Calculated properties

[B3LYP-D4/C-PCM with no outer waters] [Y(C₃H₂O₄)(H₂O)₅]⁺ cation in water, capped trigonal prismatic, singlet, ligand bound by 2 carboxyl O; ligand, in any protonation state: malonate: yttrium–carboxyl oxygen bond length = 2.248 Å, length of the shortest Y–OH₂ bond = 2.377 Å, longest Y–O(aqua) distance = 2.411 Å